- B at the coincidence interface of Ir(111) with N-terminated wurtzite AlN(000-1), one solute atom per 0.77 nm², matched at 4:3 surface cells, rotated by 30°, AlN strained by 1% and 1%: RPBE (remark: the same calculation in r2SCAN missed its lab check; an idealized interface, with no sites tried inside the AlN; the fracture surfaces are metastable; includes a transfer of charge that parted faces wouldn't have) Rice-Wang change in the work of separation per solute atom (negative if embrittling) (solute on the AlN fracture surface) -2.84 eV
- S at the Σ5 (210)/[001] symmetric tilt GB in body-centred cubic W, one solute per 0.90 nm² of boundary area: DFT-PBEsol (remark: only its sign in r2SCAN was checked against measurements) Rice-Wang change in the work of separation per solute atom (negative if embrittling) (solute at its most stable site on either fracture surface) -2.46 eV
- Σ5 (210)[001] symmetric tilt coincidence-site-lattice boundary in CsCl-type NiAl with Co occupying the Al site, one solute per 0.73 nm² of boundary area: DFT-PBEsol (remark: not checked against measurements) Rice-Wang change in the work of separation per solute atom (negative if embrittling) (solute at its most stable site on either fracture surface) 0.52 eV
- Ag_Al at the Σ3 (111)[1-10] STGB in CsCl-type IrAl, one solute per 0.62 nm² of boundary area: RPBE (remark: not checked against measurements; the fracture surfaces are metastable) Rice-Wang change in the work of separation per solute atom (negative if embrittling) (solute at its most stable site on either fracture surface) -0.20 eV
- Hf at the Cu/TaN coincidence phase boundary, (111) plane of Cu against the Ta-terminated (0001) plane of WC-type TaN, one solute atom per 0.66 nm², with TaN strained -0.6% and -0.6% to fit a 4:3 surface-cell match at 30° rotation: RPBE (remark: the same calculation in r2SCAN missed its lab check; an idealized interface, with no sites tried inside the TaN; the conductor would break within itself first) Rice-Wang change in the work of separation per solute atom (negative if embrittling) (solute on the Cu fracture surface) 0.15 eV
- Ir at the Σ13 (510)[001] symmetric tilt grain boundary in bcc Mo, one solute atom per 0.76 nm²: DFT-r2SCAN (remark: only its sign was checked against measurements) Rice-Wang change in the work of separation per solute atom (negative if embrittling) (solute left where the cleavage finds it) -0.35 eV, change in the work of separation per area (solute left where the cleavage finds it) -0.07 J/m²
- In segregated to the coincidence interface between Cu(001) and TiN(001), one solute atom per 0.83 nm², with TiN strained 1.5% and 1.5% to fit a 13:9 surface-cell match at 33.7° rotation: DFT-r2SCAN (remark: this method missed its lab check; an idealized interface, with no sites tried inside the TiN) Rice-Wang change in the work of separation per solute atom (negative if embrittling) (solute on the Cu fracture surface) -0.61 eV, change in the work of separation per area (solute on the Cu fracture surface) -0.12 J/m²
- platinum at the coincidence-lattice interface between the (110) face of Mo and the (001) face of TiN, one solute atom per 0.84 nm², with TiN strained -1.9% and -4.1% to fit a 12:10 surface-cell match at 26.2° rotation: RPBE (remark: the same calculation in r2SCAN missed its lab check; an idealized interface, with no sites tried inside the TiN; the fracture surfaces are metastable) Rice-Wang change in the work of separation per solute atom (negative if embrittling) (solute on the TiN fracture surface) 2.16 eV
- interstitial F at the metastable form of the coincidence interface of C54 TiSi2(001) with N-terminated TiN(111), solute coverage of one atom per 1.38 nm², surface unit cells matched 7:19, relative rotation 4.2°, -3.1% and -3.6% strain on TiN, a < b < c setting: DFT-PBEsol (remark: the same calculation in r2SCAN missed its lab check; an idealized interface, with no sites tried inside the TiN; the clean interface may be only metastable; the fracture surfaces are metastable; the conductor would break within itself first) Rice-Wang change in the work of separation per solute atom (negative if embrittling) (solute on the TiSi2 fracture surface) -2.86 eV
- Si-site Sb substitution at the coincidence interface joining tetragonal MoSi₂(110) to N-terminated wurtzite AlN(000-1), one solute atom per 0.71 nm², with AlN strained -2.8% and -3.1% to fit a 4:9 surface-cell match at 0.1° rotation: DFT-r2SCAN (remark: this method missed its lab check; an idealized interface, with no sites tried inside the AlN; may depend strongly on the coverage; the conductor would break within itself first; the fracture surfaces are metastable) Rice-Wang change in the work of separation per solute atom (negative if embrittling) (solute on the MoSi2 fracture surface) -2.04 eV, change in the work of separation per area (solute on the MoSi2 fracture surface) -0.46 J/m²
- substitutional Cu on the Ni site at the coincidence-site-lattice interface between Si-terminated NiSi₂(111) and Ti-terminated TiN(111), one solute atom per 0.88 nm², with TiN strained -2.8% and -2.8% to fit a 7:12 surface-cell match at 10.9° rotation: DFT-PBEsol (remark: the same calculation in r2SCAN missed its lab check; an idealized interface, with no sites tried inside the TiN; the conductor would break within itself first) Rice-Wang change in the work of separation per solute atom (negative if embrittling) (solute on the TiN fracture surface) 1.37 eV
- Sn solute atom at a CSL interface of Mo(110) and Ru(0001), one solute per 1.05 nm² of interface, lattice-matched at 15:16 surface cells with a 24.7° twist, mismatch strain of 3% and 0.9% taken up by Ru: DFT-PBEsol (remark: the same calculation in r2SCAN missed its lab check; an idealized interface, with no sites tried inside the Ru) Rice-Wang change in the work of separation per solute atom (negative if embrittling) (solute on the Mo fracture surface) -1.90 eV
- P substituting for Si at the coincidence interface of tetragonal MoSi2(110) with TiN(001), one solute atom per 1.06 nm², matched at 6:12 surface cells, rotated by 1.7°, TiN strained by 2.7% and -3.8%: RPBE (remark: the same calculation in r2SCAN missed its lab check; an idealized interface, with no sites tried inside the TiN) Rice-Wang change in the work of separation per solute atom (negative if embrittling) (solute on the MoSi2 fracture surface) 0.18 eV
- Ag at the Σ7 symmetric tilt GB with (321) boundary plane and [-111] rotation axis in fcc Rh, one solute per 0.81 nm² of boundary area: RPBE (remark: only its sign in r2SCAN was checked against measurements) Rice-Wang change in the work of separation per solute atom (negative if embrittling) (solute at its most stable site on either fracture surface) -1.38 eV
- Pt-doped Ir Σ5 (210)[001] symmetric tilt grain boundary (fcc), one solute per 0.83 nm² of boundary area: DFT-PBEsol (remark: only its sign in r2SCAN was checked against measurements; the fracture surfaces are metastable) Rice-Wang change in the work of separation per solute atom (negative if embrittling) (solute at its most stable site on either fracture surface) -0.53 eV
- palladium at the (20-21)[1-210] symmetric tilt grain boundary in hcp ruthenium, one solute per 0.72 nm² of boundary area: DFT-PBEsol (remark: only its sign in r2SCAN was checked against measurements) Rice-Wang change in the work of separation per solute atom (negative if embrittling) (solute at its most stable site on either fracture surface) -0.55 eV